Simulation summary

α-cristobalite SiO2(101) with 4.9 single silanols per nm², N atom (in C12H31MoN4; bonded to H, C and Mo; accepting an H bond from O) of the adsorbed product of the step O-H* + Mo(NtBu)2(NMe2)2 → O-Mo(NtBu)(NHtBu)(NMe2)2*, coverage 0.61 per nm² by HSE06 ΔSCF on r2SCAN+rVV10 geometries (remark: not checked against measurements; the product may have lower forms) → core-level N 1s binding-energy shift (relative to N bonded to C and Mo in gaseous Mo(NtBu)2(NMe2)2) 0.91 eV